Calculated properties

Sn3SiO8 (Cmmm), neutral H interstitial, 24-atom cell, from the pure elements; SevenNet-l3i5+D3(BJ) (machine-learned potential); defect formation energy 0.78 eV
W3MoSi8 (C2/m), neutral W vacancy (site 1 of 2), 36-atom cell, from the pure elements; r2SCAN+SOC (remark: doubtful: it includes the strain energy of another functional's geometry); defect formation energy 3.20 eV
NbTaPdS6 (Cm, no. 8), neutral H interstitial defect (H_i), 27-atom supercell, elemental reference states; MACE-MPA-0 (machine-learned potential) (remark: doubtful: it includes the strain energy of another functional's geometry); defect formation energy -0.25 eV
Al3BP4 (Cm), neutral B vacancy, 32-atom cell, from the pure elements; DFT-PBE (remark: doubtful: the cell, or its vacuum, may be too small for this result); defect formation energy 1.49 eV
Ga3Al2P2As3 (Cm), neutral As-on-P antisite (next to 3 Al and 1 Ga), 30-atom cell, from the pure elements; DFT-PBEsol; defect formation energy 0.23 eV
TiCoSb (titanium cobalt antimonide) (R3m, no. 160), neutral Co on the Ti site (Co_Ti), 24-atom supercell, -2% in-plane biaxial strain, (111)-oriented in the ordered crystal's frame, pure-element reservoirs; DFT-PBEsol; defect formation energy 3.20 eV
Sc3TiN4 (Pm-3m), neutral N vacancy (next to 6 Sc), 32-atom cell, from the pure elements; PET-OMat-S (machine-learned potential); defect formation energy 3.69 eV
NbWSe4 (P-6m2), neutral Se-on-W antisite, 24-atom cell, from the pure elements; PET-OMat-S (machine-learned potential) (remark: doubtful: it includes the strain energy of another functional's geometry); defect formation energy 4.19 eV
ordered WGe0.25Si1.75 (Amm2, no. 38), neutral Si-site vacancy (V_Si) (site 1 of 5), 24-atom supercell, elemental reference states; DFT-PBE; defect formation energy 2.29 eV
GaInCu2O4 (P-3m1, no. 164), neutral O-site vacancy (V_O) (next to 1 Cu and 3 Ga), 32-atom supercell, elemental reference states; SevenNet-0 (machine-learned potential); defect formation energy 3.98 eV
MoS2 (moly disulfide), neutral S-site vacancy (V_S) in a sheet, 36-atom host supercell, Mo-rich regime; DFT-PBE; defect formation energy 1.33 eV
GeSi9 (R3m), neutral Si vacancy (site 1 of 9), 30-atom cell, Si-rich; DFT-PBE (remark: doubtful: it includes the strain energy of another functional's geometry); defect formation energy 3.20 eV
ordered Pt2Ge0.25Si0.75 (P2/m, no. 10), neutral Si-site vacancy (V_Si) (site 1 of 2), 24-atom supercell, elemental reference states; DFT-PBE (remark: doubtful: it includes the strain energy of another functional's geometry); defect formation energy 2.27 eV
PbRh6Ge (P-6m2, no. 187), neutral Rh-site vacancy (V_Rh) (site 1 of 2), 24-atom supercell, elemental reference states; PET-OMat-S (machine-learned potential); defect formation energy 0.83 eV
ordered In0.25Al0.75N (P3m1, no. 156), neutral Al-site vacancy (V_Al) (site 1 of 3), 32-atom supercell, elemental reference states; r2SCAN+D3(BJ) (remark: doubtful: it includes the strain energy of another functional's geometry); defect formation energy 8.79 eV
BiSb3Te6 (Cm, no. 8), neutral Te-site vacancy (V_Te) (site 4 of 6), 30-atom supercell, elemental reference states; PBE+D3(BJ); defect formation energy 1.59 eV